Calculated properties

With RPBE, we obtain for the (111) surface of Rh3Ge7 (Im-3m) (slab: large) an adsorption energy of atomic hydrogen at the GGA-RPBE level of 0.07 eV, a RPBE E$_{ad}$(CO) of -1.05 eV and a ΔE(*H) − ΔE(*CO) (GGA-RPBE) of 1.12 eV.
Calculations on substitutional Sb on the Sn site (SbSn) in Ba$_4$Sn$_3$O$_{10}$ (Cmce, orthorhombic) with the study of a defect in HSE06 (with r2SCAN's lattice and size correction) yield a HSE06 donor ionization energy of 1.09 eV, a HSE06 defect acceptor level above the VBM of 3.64 eV and a deepest defect energy level above the VBM or below the CBM, whichever is closer (DFT-HSE06) of 1.09 eV.
With r2SCAN+rVV10, we obtain for Tl$_4$Nb$_4$O$_{13}$ (Pmma, orthorhombic) an average volume per atom of 14.1 Å3/atom.
Calculations on Zn$_3$V$_2$O$_8$ (Cmce, orthorhombic) with r2SCAN+D4 yield a shear modulus of 54 GPa and a modulus of elasticity in tension of 142 GPa.
With DFT (r2SCAN), we obtain for the (100) surface of Ag3Sb (Pmmn) a surface formation energy of 0.55 J/m^2.
With r2SCAN+rVV10, we obtain for Cu$_{16}$Cd$_8$Sn$_7$MoTe$_{32}$ (I$\bar{4}$2m, tetragonal) a density of 6.09 g cm⁻³, a formation energy with respect to competing phases of 38 meV per atom and a cohesion energy of 3.12 eV/atom.
Calculations on Sr$_{16}$Ni$_{15}$IrO$_{48}$ (P$\bar{1}$, triclinic) with r2SCAN+U (remark: the magnetic order is undecided) yield a net spin moment of 0.01 μB per atom.
When TiO2 (I41/amd) is measured, the density is 3.79 g/cm³ (anatase, single crystal) and the cohesive energy is 6.5625 eV per atom (anatase, 0 K). Calculations on anatase TiO$_2$ with DFT (r2SCAN) yield a density of 3.88 g cm⁻³, a formation energy with respect to competing phases of -151 meV per atom and a cohesion energy of 6.78 eV/atom.
Calculations on K$_2$Cu$_2$ZrS$_4$ (C2/m, monoclinic) with r2SCANh yield a calculated band gap of 0.72 eV.
With DFT (r2SCAN), we obtain for CaMgTi$_2$O$_6$ (P4$_2$/nmc, tetragonal) a ΔH$_f$ of -3.31 eV/atom.
With DFT (r2SCAN), we obtain for Y$_{36}$W$_5$SbO$_{72}$ (P$\bar{1}$, triclinic) (remark: the magnetic order is undecided) a net spin moment of 0.01 μB per atom.
Calculations on a (010)-oriented surface of Cu$_4$ZnGe$_2$S$_7$ (Cc, monoclinic) with DFT (r2SCAN) yield a surface formation energy of 0.52 J/m^2.
With DFT (r2SCAN), we obtain for Sr$_2$Zn$_3$O$_5$ (Amm2, orthorhombic) an average volume per atom of 14.5 Å3/atom.
With r2SCAN+rVV10, we obtain for NaPrSe$_2$ (R$\bar{3}$m, rhombohedral) an average volume per atom of 27.3 Å3/atom.
Calculations on a (311)-oriented surface of PbTi$_2$O$_6$ (Pbcn, orthorhombic) with DFT (r2SCAN) yield an ionization energy of 7.33 eV.
With r2SCAN+rVV10, against HSE06's band edges, we obtain for interstitial H in Cu2HfTe3 (C2/m) a deepest defect transition level, from the nearer of the VBM and CBM of 0.13 eV, a donor energy level below the bottom of the conduction band of 0.46 eV, an acceptor level position above E$_v$ of 0.13 eV and a defect formation energy of interstitial hydrogen in the +1 charge state for E$_F$ at the top of the valence band of 1.66 eV.